Simulation summary

Calculations on Al3Au6La in #1 with r2SCAN meta-GGA yield a V/N of 20 Å³/atom. Calculations on Co2(SO4)3 in Pbcn with HSE06 hybrid DFT yield a largest magnitude of the magnetisation integrated over one Co-centred atomic sphere of 3.14 μB and a largest magnitude of the magnetisation integrated over one O-centred atomic sphere of 0.10 μB. With r2SCAN meta-GGA, we obtain for In3Ag2Ba3 in #12 an E_form of -0.4 eV atom⁻¹. Calculations on ordered ZnGe0.5Si0.5As2 in #82 with r2SCAN meta-GGA yield an occupation n_3d per Zn atom of 10, a zinc 3d band centre (filled states only, valence band top at zero) of -7.02 eV, an occupation n_4s per Ge atom of 1.3, a germanium 4s band centre (filled states only, valence band top at zero) of -9.57 eV, an occupation n_4p per Ge atom of 2.4 and an occupation n_3p per Si atom of 2.4.